MoO2Cl2 adsorbed on a full inhibitor layer of acetic acid (bound by AcOH + OH* → C2H3O2* + H2O; 3.4 per nm²), less one molecule per cell, on amorphous SiO2 surface bearing 4.1 OH groups per nm² (simulation cell cross-section 1.45 nm²) was studied in ωB97M-V//r²SCAN+rVV10 (remark: not checked against measurements; one patch of a glass that a learned potential made; the slab has a lower form), where its adsorption energy of the intact molecule, negative when bound equals -0.86 eV.